Computed values

formula & symmetry & case & functional & remark & surface formation energy [J/m²] \\
\hline
InPb4Te5 & I4/mmm & (110) surface, 9.6 Å film & GGA-PBE & doubtful: it includes the strain energy of another functional's geometry & 0.20 \\